At the r²SCAN level, a neutral missing selenium atom in silver aluminum selenide (AgAlSe2) (space group #166) (28-atom supercell) shows a mean outward displacement of first-shell atoms from the defect site of -0.374 angstrom and a largest displacement of a host atom of 2.466 angstrom.

At the r²SCAN level, a neutral missing scandium atom (site 2 of 3) in Sc3MoN4 (space group #13) (32-atom supercell) shows a mean outward displacement of first-shell atoms from the defect site of 0.126 angstrom and a largest displacement of a host atom of 0.251 angstrom.

According to rVV10, a neutral missing gallium atom (site 2 of 3) in InGa3Te3S (space group #156) (32-atom supercell) has a mean outward displacement of first-shell atoms from the defect site of -0.524 angstrom and a largest displacement of a host atom of 1.242 angstrom.

According to r²SCAN, a neutral Nb vacancy in NbAuAl (space group P63/mmc) (36-atom cell) has a mean outward displacement of first-shell atoms from the defect site of -0.041 angstrom and a largest displacement of a host atom of 0.185 angstrom.

At the r²SCAN level, a neutral missing zinc atom in Sc3Cu2Zn (space group #164) (36-atom supercell) shows a mean outward displacement of first-shell atoms from the defect site of 0.024 angstrom and a largest displacement of a host atom of 0.182 angstrom.

According to r²SCAN, neutral antisite nickel on the tellurium sublattice in Ni5InTe (space group #123) (28-atom supercell) has a mean outward displacement of first-shell atoms from the defect site of -0.091 angstrom and a largest displacement of a host atom of 0.091 angstrom.

According to r²SCAN, a neutral missing copper atom in Mn2CuGe (space group #123) (32-atom supercell) has a mean outward displacement of first-shell atoms from the defect site of -0.017 angstrom and a largest displacement of a host atom of 0.102 angstrom.

According to r²SCAN, a neutral Sn-on-Sb antisite in Cd2Sn2As3Sb (space group C2) (32-atom cell) has a mean outward displacement of first-shell atoms from the defect site of -0.001 angstrom and a largest displacement of a host atom of 0.067 angstrom.